Experiment gives SrSnO3 (perovskite, Pnma) an optical gap of 4.06 eV. At the PBEsol+D3(BJ) level, tetragonal strontium tin oxide (space group I4/mcm, tetragonal) shows a computed band gap of 2.02 eV.
At the revPBE level, an ultrathin sheet of SnZrTe₄ (ε_biax = -1% in plane) shows a WF of 5.11 eV.
At the SCAN level, rhombohedral ScIn₃O₆ (space group R32, rhombohedral) shows an average electron effective mass of 0.29 m₀.
According to HSE06@PBE, monoclinic Nb₂TaK₃O₉ (space group Cm, monoclinic) has a computed band gap of 3.87 eV.
At the rev-vdW-DF2 level, orthorhombic SnPbO₂ (space group Pma2, orthorhombic) ((001) biaxial strain, ε = -1%) shows an average electron effective mass of 0.36 m₀.
According to DFT (PBE), Sn2HfZrO6 (space group R3m) (at 6 GPa) has a lattice parameter a of 5.849 Å, a c-axis length of 14.29 Å, a volumetric mass density of 7.095 g/cm3, an average nearest-neighbour interatomic distance of 2.062 Å and a mean distance between the tin site and the 3 closest atoms of 2.255 Å.
At the SevenNet-l3i5 (machine-learned potential) level, cubic Zr₂LaKO₆ (space group Fm3̄m, cubic) shows a mean atomic volume of 14.7 A^3/atom.
At the HSE06@PBE level, RuOS (space group Pmn21) (+1.6% biaxial strain in the (001) plane, other dimensions held) shows a computed direct band gap of 2.812 eV.
According to DFT (PBE), orthorhombic SnTiBa₂O₆ (space group Pmm2, orthorhombic) (+1.5% [001] uniaxial strain, lateral dimensions fixed) has an energy difference ΔE with respect to the unstrained lattice of 1.381 meV/atom and a longitudinal stress in uniaxial tension (+) or compression (−) of 2.389 GPa.
At the DFT (PBE) level, orthorhombic Ga₂Lu₂P₂SbAs (space group Pmm2, orthorhombic) shows a mean atomic volume of 28.0 A^3/atom.
At the DFT (PBE) level, an ultrathin sheet of InBiSnTe₄ (ε_biax = -0.75% in plane) (remark: doubtful: the gap is so narrow that the bands may be inverted) shows a directional harmonic mean hole mass ⟨1/mh*⟩⁻¹ of 0.260 m₀.
According to r2SCAN meta-GGA, trigonal SnCdCu₂O₄ (space group P3̄m1, trigonal) ((112̄0) biaxial strain, ε = +0.8%) has an out-of-plane strain ε⊥ for the (112̄0) orientation of -0.919 %.
According to DFT-LDA, tetragonal In₃Mg₂As₃ (space group P4mm, tetragonal) has a mean atomic volume of 21.4 A^3/atom.
At the HSE03 level, an ultrathin sheet of ScBi₂SbTe₆ shows a computed direct band gap of 1.652 eV.
According to PET-OMat-S (machine-learned potential), tetragonal AlTlSSe (space group P4/mmm, tetragonal) has a G_VRH of 15.37 GPa, a Hill-averaged Young's modulus of 41.80 GPa, an elastic stiffness coefficient c11 of 95.17 GPa, an elastic stiffness coefficient c12 of 46.17 GPa, an elastic stiffness coefficient c13 of 36.47 GPa and an elastic stiffness coefficient c33 of 50.32 GPa.
According to DFT (PBEsol), wurtzite magnesium telluride (space group P6₃mc, hexagonal) ((101̄0) in-plane biaxial strain of +4.5%, no out-of-plane cell relaxation) (remark: without LO-TO splitting) has a highest phonon wavenumber at q = 0 (without LO–TO splitting) of 234 cm-1.
At the GW (G0W0@PBE) level, orthorhombic GeSiO₄ (space group Cmmm, orthorhombic) (lattice parameters set to HfSiO₄ values) shows a computed direct band gap of 2.318 eV.
At the DFT (PBE) level, orthorhombic GaV₂Sm₆ (space group Immm, orthorhombic) shows a lattice parameter a of 9.877 Å, a b lattice parameter of 9.919 Å and a c-axis length of 10.06 Å.
At the DFT (PBE) level, monoclinic Y₂GeSiO₇ (space group Cm, monoclinic) shows a formation energy from the elements of -2.93 eV atom⁻¹.
At the rev-vdW-DF2 level, monoclinic ReMo₂TaS₈ (space group P2/m, monoclinic) (pressure: 1.5 GPa) shows a mean atomic volume of 17.3 A^3/atom.
At the DFT-LDA level, trigonal Al₄TeSe₂S (space group P3m1, trigonal) shows an average electron effective mass of 0.45 m₀.
According to DFT (PBE), tetragonal AlInN₂ (space group P4/mmm, tetragonal) has a G_VRH of 127.2 GPa, a Hill-averaged Young's modulus of 312.7 GPa, an elastic stiffness coefficient c11 of 392.4 GPa, an elastic stiffness coefficient c12 of 47.84 GPa and an elastic stiffness coefficient c13 of 136.4 GPa.
At the DFT (PBEsol) level, InGaPAs (space group R3m) (-0.75% uniaxial strain along [0001]) shows a mean atomic volume of 23.9 A^3/atom.
At the revPBE level, orthorhombic GaIn₂PAs₂ (space group Imm2, orthorhombic) shows a mean atomic volume of 27.6 A^3/atom.